Task: estimate the SevenNet-l3i5+D3(BJ) (machine-learned potential) result for SSe3Zn4 [R3m].
Answer: volume 22 Å³ per atom

Task: estimate the r2SCAN meta-GGA result for LaNi2SiSn [I4mm].
Answer: volume 18 Å³ per atom

Q: What does PBE+D3(BJ) give for SnSSe [C2/m]?
A: The volume is 24 Å³ per atom.

Task: estimate the SevenNet-l3i5 (machine-learned potential) result for CoAgAl4 [R-3m].
Answer: volume 17 Å³ per atom